Simulation summary

compound, space group, functional, result
Ba8SrAu5, C2/m, r2SCAN, resistivity–mean free path product along the worst axis 49.3 ×10⁻¹⁶ Ω m²; degree of spin polarization of the current -4 %
Zn6InGa8, R-3, r2SCAN, resistivity–mean free path product along the worst axis 17.2 ×10⁻¹⁶ Ω m²
Ti4Zn5Al2, P2/m, r2SCAN, resistivity–mean free path product along the worst axis 46.2 ×10⁻¹⁶ Ω m²
tetragonal triuranium silicide, -, r2SCAN, resistivity–mean free path product along the worst axis 12.9 ×10⁻¹⁶ Ω m²; degree of spin polarization of the current -33 %
Gd3Pt2Tl3, P-62m, r2SCAN, resistivity–mean free path product along the worst axis 35.7 ×10⁻¹⁶ Ω m²
Pt3Bi2Sb, Cmcm, r2SCAN, resistivity–mean free path product along the worst axis 13.6 ×10⁻¹⁶ Ω m²
Sc6IrGa2, Immm, r2SCAN, resistivity–mean free path product along the worst axis 102 ×10⁻¹⁶ Ω m²; degree of spin polarization of the current -10 %
BaCuAl, Pnma, r2SCAN, resistivity–mean free path product along the worst axis 78.2 ×10⁻¹⁶ Ω m²
Cu4Ag2Au5, C2/m, r2SCAN, resistivity–mean free path product along the worst axis 10.4 ×10⁻¹⁶ Ω m²
CaHfBi2, R3m, r2SCAN+rVV10, resistivity–mean free path product along the worst axis 48.3 ×10⁻¹⁶ Ω m²
Mg2Zn3Al, R-3m, r2SCAN, resistivity–mean free path product along the worst axis 11.0 ×10⁻¹⁶ Ω m²
Y2Rh3Au, R-3m, r2SCAN, resistivity–mean free path product along the worst axis 13.8 ×10⁻¹⁶ Ω m²